HfO$_{2}$ [No. 29], migration of the Ru interstitial, path: the lowest for long-range travel along one line, charge +2 by r²SCAN (remark: a rival form or path lies close; not checked against measurements) -> migration volume (positive if pressure raises the barrier) 2.4 Å³, slope of the migration barrier with tensile biaxial strain in the (001) plane 0 meV/%, slope of the migration barrier with tensile strain under uniaxial stress along [100] 45 meV/%
single gas-phase pair of neutral H and Cu atoms, lowest-lying state found, unrestricted orbitals by scalar-relativistic r²SCAN -> expectation value of S² (1.2 Å apart) 0.00
gas-phase dissociation NEt⁺ (rearranged) → H2CN + CH3⁺, parent molecule: ethylnitrene by ωB97M-V//ωB97X-D3(BJ) (remark: not checked against measurements) -> dissociation energy at 0 K 3.82 eV
BaGa4 [I4/mmm], r2SCAN structure by r²SCAN -> ballistic conductance per area (across the (001) plane) 0.258 ×10¹⁵ S/m², ballistic conductance per area (across the (100) plane) 0.428 ×10¹⁵ S/m², ballistic conductance per area (across the (110) plane) 0.378 ×10¹⁵ S/m², ballistic conductance per area (across the (101) plane) 0.411 ×10¹⁵ S/m², ballistic conductance per area (across the (111) plane) 0.373 ×10¹⁵ S/m²
MoBr4 adsorbed on Mo(321) by r²SCAN+rVV10//rev-vdW-DF2 (remark: the same calculation in rev-vdW-DF2 missed its lab check) -> adsorption energy (negative if bound) -6.90 eV, formation energy (against Mo(s), HBr(g) and H2(g)) -8.13 eV
GaN [No. 186], ordered Fe-for-Ga substitution (1 per 8 Ga sites), wurtzite phase, neutral Ga$_{7}$FeN$_{8}$ cell with P3m1 symmetry, under uniaxial tensile stress in the [0001] direction by r²SCAN -> distance between the Ga-N neighbours that the load stretches most (at 0% tensile strain) 1.957 Å, distance between the Ga-N neighbours that the load stretches most (at 1% tensile strain) 1.967 Å, distance between the Ga-N neighbours that the load stretches most (at 2.5% tensile strain) 1.984 Å, distance between the Ga-N neighbours that the load stretches most (at 5% tensile strain) 2.019 Å, distance between the Ga-N neighbours that the load stretches most (at 7.5% tensile strain) 2.063 Å, distance between the Ga-N neighbours that the load stretches most (at 10% tensile strain) 2.118 Å
SiH$_{2}$Cl$_{2}$* dissociation into SiH$_{2}$Cl* and Cl* on the Si-terminated C49-TiSi$_{2}$(021) surface (a < c < b) by optB88-vdW//rev-vdW-DF2 (remark: not checked against measurements) -> reaction energy (each species adsorbed separately) -1.19 eV
amorphous indium gallium zinc oxide with an atomic ratio of In:Ga:Zn = 1:3:2, O atom (bonded to 1 Ga and 3 Zn; to 1 Ga and 2 Zn without the defect; 3.53 Å from the defect) at interstitial H (charge +1; as a hydroxyl; nearest metals Zn at 2.2 Å, Zn at 2.4 Å, Ga at 2.4 Å, Zn at 2.5 Å and Zn at 2.5 Å) by r²SCAN (remark: not checked against measurements; a learned potential made the glass; without the cell's charged background, about 0.2 eV higher per unit of positive charge; with the core hole its sign may differ) -> initial-state O 1s binding-energy shift (relative to its element's mean in the defect-free film) 0.07 eV, initial-state O 1s binding-energy shift (relative to the same atom without the defect) 0.71 eV
H-covered Si(001)-(2×1) with unrebonded SB step edges, apart from the reacting sites, reaction Si2H6(g) → Si2H5* + H* (dissociative adsorption) at two neighbouring atoms of a step's edge (bare Si and bare Si), slab model with a 4.73 nm² lateral cell by transition-state theory on RPBE//r²SCAN+rVV10 (remark: r2SCAN+rVV10 missed its lab check on barriers; a spin crossing wasn't calculated; its electronic state is in doubt) -> log10 of the rate of crossing the barrier in s⁻¹ (from the gas at 1 Torr, per free site, 400 °C) -3.2, log10 of the rate of crossing the barrier in s⁻¹ (from the gas at 1 Torr, per free site, 600 °C) -2.0, log10 of the rate of crossing the barrier in s⁻¹ (from the gas at 1 Torr, per free site, 800 °C) -1.2, log10 of the rate of crossing the barrier in s⁻¹ (from the gas at 1 Torr, per free site, 1000 °C) -0.6
Zr substituting for Al at the Σ3 (112)[1-10] symmetric tilt grain boundary in CsCl-type NiAl, one solute atom per 0.80 nm² by RPBE (remark: not checked against measurements) -> Rice-Wang change in the work of separation per solute atom (negative if embrittling) (solute at its most stable site on either fracture surface) -0.51 eV
SiO$_{2}$/Si$_{3}$N$_{4}$ interface model 2, O atom (bonded to 2 Si at 1.62 to 1.64 Å with an angle of 146°; 5.1 Å into the amorphous SiO2 from the interface) in a stack by HSE (remark: one small model of the interface) -> intrinsic-atomic-orbital (IAO) charge of O (ground state) -0.91 e
t-phase ZrO$_{2}$ (space group P42/nmc) with 6.25 cation% Si, polar-phase (001) in-plane lattice, ε$_{∥}$ = 0%, this phase in its lowest-energy epitaxial orientation, single quasirandom Zr$_{30}$Si$_{2}$O$_{64}$ supercell by r²SCAN+rVV10 (remark: this method missed its lab check; the tetragonal cell is distorted, and is tetragonal only on average) -> mean static permittivity (at fixed strain) 36.3, static permittivity normal to the film (at fixed strain, with its fourfold axis in the film's plane) 41.2, lowest principal static permittivity (at fixed strain) 19.1, middle principal static permittivity (at fixed strain) 34.7, highest principal static permittivity (at fixed strain) 55.1
gaseous IrMe(CO)4⁺, doublet, cation of: tetracarbonyl(methyl)iridium by ωB97X-D3(BJ) -> Hirshfeld charge on the Ir atom 0.21 e, Hirshfeld charge on the methyl ligand -0.02 e, least positive Hirshfeld charge on one carbonyl ligand 0.18 e, most positive Hirshfeld charge on one carbonyl ligand 0.20 e, Hirshfeld spin population on the Ir atom 0.66, Hirshfeld spin population on the methyl ligand 0.04
amorphous phase of InGaZnO$_{4}$, one H2O molecule, in the limiting constriction of one cell, whose centre lies 1.65 Å from the nearest atom of the undistorted network, shortest contact 1.35 Å for H···O by rev-vdW-DF2 on r²SCAN+rVV10 geometries (remark: not checked against measurements; a learned potential made the glass; bonds of the glass change; for the intact gas, which may also react with the glass; the gas reacts beyond the saddle) -> barrier to permeation (highest point of the easiest path through the glass, relative to the free gas) 2.76 eV, barrier to diffusion (highest point of the easiest path through the glass, relative to the lowest site) 2.95 eV
the reaction cyclo[CH(SiI3)CHCHCHCH]* → cyclo[CH(SiI2)CHCHCHCH]* + I* on Si-terminated CoSi2(111) by rev-vdW-DF2 (remark: not checked against measurements) -> reaction energy (each species adsorbed separately) -1.19 eV
a shorted capacitor of wurtzite Al0.67Sc0.33N (0001) between Pt(111) electrodes, 8 cation planes thick, ordered alloy with zigzag chains of the rarer cation, fcc Pt strained to fit the film, abrupt single-domain model, with Mg in place of all the outermost cations at its top interface, polarized away from the top interface by RPBE on r²SCAN+rVV10 geometries (remark: the same calculation in HSE06 missed its lab check) -> electron barrier (interface that the polarization points away from) 1.89 eV, electron barrier (interface that the polarization points toward) 1.88 eV, hole barrier (interface that the polarization points away from) 1.04 eV, hole barrier (interface that the polarization points toward) 1.04 eV
4H-SiC(0001) surface with each topmost Si atom terminated by one H atom, etch step (*C)3SiH + HF(g) + H2O(g) → (*C)3SiF + H2(g) + H2O(g) (HF replacing H, with H2O as the proton's relay), simulation box with 0.98 nm² in-plane area by HSE06-D3(BJ)//r²SCAN+rVV10 (remark: on the hexagonally stacked one of this polytype's two terraces) -> lowest unoccupied level of the slab (after the step, with any gaseous product gone, relative to vacuum) -3.29 eV
clean W(110), reaction HfCp(OMe)3 → Hf(C5H5)(OMe)2* + OMe* (HfCp(OMe)3 = (cyclopentadienyl)trimethoxohafnium) at a full inhibitor layer of acetic acid (bound by AcOH → C2H3O2* + ½ H2; 7.4 per nm²), 1.48 nm² surface unit cell, gas-phase pressure of 10 Pa by transition-state theory on optB88-vdW//r²SCAN+rVV10 (remark: not checked against measurements; from a constrained structure, not a true saddle; the final products' energy is unknown; with estimated vibrations) -> log10 of the net rate per site in s⁻¹, ignoring competing reactions (150 °C) -82.6, log10 of the net rate per site in s⁻¹, ignoring competing reactions (250 °C) -68.0, log10 of the net rate per site in s⁻¹, ignoring competing reactions (350 °C) -58.1
gas-phase ion-pair formation e⁻ + Ni(MeCp)F → NiF⁻ + MeCp⁺ + e⁻ by PBE0-D3(BJ)//ωB97X-D3(BJ) (remark: not checked against measurements; a ground state's spin is unsure) -> thermochemical threshold energy at 0 K 10.01 eV
α-cristobalite SiO$_{2}$(101) (4.9 single silanols per nm²) with adsorbed Si$_{2}$Cl$_{6}$, molecular adsorption, coverage 0.61 nm⁻² by rev-vdW-DF2//r²SCAN+rVV10 (remark: the same calculation in r2SCAN+rVV10 missed its lab check) -> adsorption energy (negative if bound) -0.48 eV
the gas-phase ligand exchange Ir(acac)(CO)2 + Al(C2H5)3 → Ir(C2H5)(CO)2 + Al(C2H5)2(acac), acac: acetylacetonate by PW6B95-D3(BJ)//ωB97X-D3(BJ) (remark: not checked against measurements) -> reaction enthalpy at 298 K -104.2 kJ/mol
the gas-phase dissociation Hf(NCO)2 → Hf(NCO) + NCO by r²SCAN-D4//ωB97X-D3(BJ) (remark: not checked against measurements) -> bond dissociation energy at 0 K 5.40 eV
the reaction CH3OH* → CH3* + OH* on Ru(0001) by harmonic transition-state theory on RPBE//rev-vdW-DF2 -> log10 of the forward rate constant in s⁻¹ (200 °C) -4.7, log10 of the forward rate constant in s⁻¹ (300 °C) -1.5, log10 of the forward rate constant in s⁻¹ (400 °C) 0.8, log10 of the backward rate constant in s⁻¹ (300 °C, per site at unit coverages) -6.9, log10 of the reaction probability per collision from the gas (300 °C) -17.0
amorphous-phase HfF$_{4}$, ligand transfer F* + AlCl(CH3)2 → Cl* + AlF(CH3)2, which hands Cl to a top Hf atom (originally bonded to 6 F), periodic surface cell, 1.39 nm² in area by transition-state theory on rev-vdW-DF2//r²SCAN+rVV10 (remark: r2SCAN+rVV10 missed its lab check on barriers; a barrierless path may exist; a ligand has nearly transferred in the adsorbed state; a lower path may exist; much of the barrier may be the way back from a partly reacted state; one site of one small amorphous model; the products lie above the transition state) -> log10 of the rate constant of crossing the barrier in s⁻¹ (from the adsorbed state, 150 °C) 3.0, log10 of the rate constant of crossing the barrier in s⁻¹ (from the adsorbed state, 250 °C) 5.0, log10 of the rate constant of crossing the barrier in s⁻¹ (from the adsorbed state, 350 °C) 6.4
M-phase (P21/c) HfO$_{2}$ (001) film with 6 layers of metal ions and vacuum on both sides, 2×1 cell, bare, doped with 2 Al for Hf and 1 O vacancy per 53 Å² cell, dopants in the middle layers by r²SCAN+rVV10 (remark: not checked against measurements; the k-mesh can miss a band edge) -> ionisation energy (face with the higher vacuum level) 7.42 eV, ionisation energy (face with the lower vacuum level) 7.20 eV, electron affinity (face with the higher vacuum level) 3.41 eV, electron affinity (face with the lower vacuum level) 3.20 eV, computed band gap (counting any surface states) 4.00 eV
bare W(110) versus methylated amorphous SiO2 (a model of SiOCH), with 2.8 Si-CH3 and 1.4 OH per nm², initial uptake of bis(ethylcyclopentadienyl)ruthenium after the inhibitor butanal (100 Pa; a layer with a one-molecule gap in each cell wherever it stays), precursor at 10 Pa by transition-state theory on rev-vdW-DF2//r²SCAN+rVV10 (no better than guessing on published processes) (remark: this method missed its lab check on sticking probabilities; first steps on ideal surfaces, not a film's selectivity; one patch of a glass that a learned potential made; the limits are for a further step that takes 1 s or no time; the slab may have a lower form; this approach missed its lab check on selectivity; uptake on SiOCH may be too high; uptake on W(110) may be too high) -> lower limit of log10 of the uptake rate on W(110) over that on SiOCH (150 °C) 16.8, upper limit of log10 of the uptake rate on W(110) over that on SiOCH (150 °C) 19.8
Mo$_{2}$C [No. 60], Ni incorporated on the C sublattice (Ni$_{\mathrm{C}}$) by r²SCAN (remark: not checked against measurements) -> solution energy (against bulk Ni and diamond) 3.80 eV
pristine Mo(110) against a β-Si$_{3}$N$_{4}$(0001) surface carrying 6.0 OH and 6.0 NH groups per nm², initial uptake of MoCl5 after the inhibitor acetylacetone (enol) (100 Pa; a layer with a one-molecule gap in each cell wherever it stays), precursor supplied at 10 Pa by transition-state theory on rev-vdW-DF2//r²SCAN+rVV10 (no better than guessing on published processes) (remark: this method missed its lab check on sticking probabilities; first steps on ideal surfaces, not a film's selectivity; the slab has a lower form; this approach missed its lab check on selectivity; uptake on Mo(110) may be too high; uptake on hydroxylated Si3N4 may be too high) -> log10 of the uptake rate on Mo(110) over that on hydroxylated Si3N4 (250 °C) 6.5, log10 of the uptake rate on Mo(110) over that on hydroxylated Si3N4 (400 °C) 6.0
otherwise hydrogen-covered silicon (110) surface, reaction Si2H6(g) → SiH3* + SiH3* (dissociative adsorption; SiH3 goes to the Ge atom and SiH3 to the Si atom) at two bonded surface atoms (bare Si and bare Ge), slab model with a 1.25 nm² lateral cell by r²SCAN+rVV10 -> Si-Ge distance at the transition state (a bond that the reaction forms) 2.60 Å, Si-Si distance at the transition state (a bond that the reaction forms) 2.50 Å, Si-Si distance at the transition state (a bond that the reaction breaks) 2.48 Å, lower bound on the transition state's imaginary frequency 154 cm-1
rutile TiO2 with 2 Al for Ti and 1 O vacancy in 24 formula units, lowest arrangement found, stress-free, space group Cm, the ideal rutile cell's axes a ≤ b by GGA-PBEsol (remark: the same calculation in PBEsol on the r2SCAN+rVV10 structure missed its lab check) -> optical permittivity along a 6.51, optical permittivity along b 6.51, optical permittivity along c 7.96
PtSi [No. 62], (011) facet, outer planes as cut: Pt2/Pt2/Si2/Si2 at depths of 0.0/0.4/1.2/2.2 Å, axes: 5.7 × 3.6 × 6.0 Å by rev-vdW-DF2 (remark: not checked against measurements) -> surface energy (at mid-range chemical potentials) 1.85 J/m2, surface energy (Si-poor limit) 1.64 J/m2, surface energy (Si-rich limit) 2.07 J/m2
hydroxylated monoclinic ZrO2(-111), with 4.5 bridging OH per nm², reaction OH* + aniline → NHPh* + H2O, 1.33 nm² cell by r²SCAN+rVV10 -> length of the new Zr-N bond in the product 2.18 Å